{"formula": "orthorhombic Ge2H6O2S", "sg": "Cmcm, orthorhombic", "case": "-2.25% uniaxial deformation along [010]", "xc": "HSE06+D3", "V/N [Å^3/atom]": 14.3}